rVV10 predicts that InGeS$_3$ (C2/m) (under biaxial strain of -3% in the (001) plane, other dimensions fixed) (remark: without LO-TO splitting) has a highest phonon wavenumber at q = 0 (without LO–TO splitting) of 411 1/cm.
DFT (r2SCAN) predicts that AuGaSe2 (I-42d) (remark: without LO-TO splitting) has a highest phonon wavenumber at q = 0 (without LO–TO splitting) of 236 1/cm.
PET-OMat-S (machine-learned potential) gives Pb$_2$TiHf$_3$ (Fmm2) (remark: without LO-TO splitting) a highest phonon wavenumber at q = 0 (without LO–TO splitting) of 234 1/cm.
DFT-PBEsol gives InAu$_2$Mg$_3$ (P4/mmm) (remark: without LO-TO splitting) a highest phonon wavenumber at q = 0 (without LO–TO splitting) of 272 1/cm.
rVV10 predicts that SnGe3Se4 (Pm) (remark: without LO-TO splitting) has a highest phonon wavenumber at q = 0 (without LO–TO splitting) of 205 1/cm.
DFT (r2SCAN) predicts that Ni$_2$PtSi$_4$ (R$\bar{3}$m) (at a pressure of 3 GPa) (remark: without LO-TO splitting) has a highest phonon wavenumber at q = 0 (without LO–TO splitting) of 397 1/cm.
DFT-PBEsol gives Y$_2$Cu$_2$GeSn (P$\bar{6}$m2) (remark: without LO-TO splitting) a highest phonon wavenumber at q = 0 (without LO–TO splitting) of 244 1/cm.
hybrid DFT (HSE06) predicts that K$_5$RbP$_2$ (P3m1) ((0001)-plane biaxial strain: +1.5%) (remark: without LO-TO splitting) has a highest phonon wavenumber at q = 0 (without LO–TO splitting) of 176 1/cm.
HSE06+D3(BJ) gives C4F12P2 (P-1) (remark: without LO-TO splitting) a highest phonon wavenumber at q = 0 (without LO–TO splitting) of 1232 1/cm.
MACE-MPA-0 (machine-learned potential) gives Sr2ZrAlO6 (Fm-3m) (remark: without LO-TO splitting) a highest phonon wavenumber at q = 0 (without LO–TO splitting) of 722 1/cm.
DFT (r2SCAN) predicts that AgNaO$_2$ (C2/c) (remark: without LO-TO splitting) has a highest phonon wavenumber at q = 0 (without LO–TO splitting) of 587 1/cm.
DFT-PBEsol gives ScGaSrS$_4$ (P4/nbm) (using the SrGaAlS$_4$ cell parameters) (remark: without LO-TO splitting) a highest phonon wavenumber at q = 0 (without LO–TO splitting) of 425 1/cm.